Simulation summary

Formula & Symmetry & Method & Calculated electronic band gap [eV] \\
\hline
KRbCd2Rh2Cl12 & C2, #5 & r²SCAN & 2.26 \\